## gas-phase reaction MoH2Cp2 → MoH2Cp + Cp
a collision-limit estimate on ωB97M-V//PBE0-D3(BJ) with Lindemann falloff results
remark: not checked against measurements; unsure, as CCSD(T) disagrees; a ground state's spin is unsure; the products need a change of spin
log10 of an upper bound on the rate constant in s⁻¹ (300 °C, in 100 Pa of N2): -20.9